Q: What does derived from ABINIT (r²SCAN) and from the RPA on formation and cohesion (on r²SCAN's orbitals) give for La5Rh3Se2 (P-3m1)?
A: The excess of the RPA's formation energy over the functional's is 0.16 eV per atom.

Q: What does derived from our DFT code (r²SCAN) and from the RPA on formation and cohesion (on r²SCAN's orbitals) give for SrNiF₆ (P4₂/mcm)?
A: The excess of the RPA's formation energy over the functional's is 0.22 eV per atom.